Calculated properties

PBE0-D3(BJ)//ωB97X-D3(BJ) predicts that gaseous MoCp2H⁺ (triplet, cation of: bis(cyclopentadienyl)hydridomolybdenum) (remark: the singlet is spin-contaminated, so the true gap is probably about twice this) has a ΔE(triplet → singlet) excluding zero-point energy of 0.31 eV.
r2SCAN gives O-site vacancy in the amorphous phase of In2O3 (180-atom supercell, sample 5) (remark: a learned potential made the glass; not checked against measurements; the RPA puts such levels lower in energy) a trap depth below EC of the (+2/0) level, with the energetically preferred site taken for each charge of -0.83 eV.